A Zn atom (bonded to 4 O; 3.08 Å from the defect) at an O vacancy holding one H (charge -1; as H on metal; the missing O was bonded to 1 In, 1 Ga and 2 Zn; nearest metals Zn at 1.7 Å, Ga at 2.0 Å, Zn at 2.3 Å, In at 2.5 Å and Zn at 3.2 Å) in reduced-density amorphous InGaZnO4 (ρ = 4.75 g cm⁻³) was studied in r2SCAN meta-GGA (remark: such values missed their lab check; a learned potential made the glass; it may ionize in a larger cell; metals trap two of the electrons, and in HSE06 such forms are almost never as stable as charge +1; the sign means little, as η is near 1), where its C_Q(⁶⁷Zn) equals 24.3 MHz and its quadrupolar asymmetry parameter η_Q equals 0.97.